Computed values

A surface Zn atom (bonded to 3 O, and to N of the adsorbate; 1.6 Å below the adsorbate-free surface's top heavy atom) beside reacted Ti(NMe2)4 (split into C6H18N3Ti (on O and Zn) and C2H6N (on Ga)) on clean amorphous InGaZnO4 surface (at a coverage of 0.86/nm²) was studied in r2SCAN on r2SCAN+rVV10 geometries (remark: one small patch, and a learned potential made the glass; other products may be lower), where its Bader charge on Zn in the ground state equals 1.27 e and its Zn Bader charge (core-hole state, incl. hole charge) equals 1.85 e.
polar orthorhombic (Pca21) ZrO2 with Sr on 3.12% of the cation sites and compensating vacancies on 1.56% of the O sites ((001) film at -2% biaxial strain, one quasi-random Zr31SrO63 cell, uniform polarization reversal with the polar and spacer layers swapping roles) was studied in r2SCAN+rVV10, where its transition-state volume per cation equals 33.30 Å3 and its calculated band gap (at the transition state) equals 4.14 eV.
the 4H phase of SrCeO3 (relaxed to zero stress) was studied in LDA (remark: not checked against measurements; the 4H hexagonal cell is probably only metastable; the 4H hexagonal cell's phonons weren't tested), where its energy difference ΔE relative to the perovskite structure equals 549.3 meV per formula unit.
Vacancy-trapped hydrogen in Ag [No. 225] (hydrogen uptake from gaseous H2 at a site bordered by 5 Ag, counting the cost of creating the vacancy) was studied in PBEsol on rescaled r2SCAN geometries (remark: not checked against measurements), where its solution energy without ZPE correction equals 1.19 eV and its impurity solution energy after r2SCAN zero-point correction equals 1.16 eV.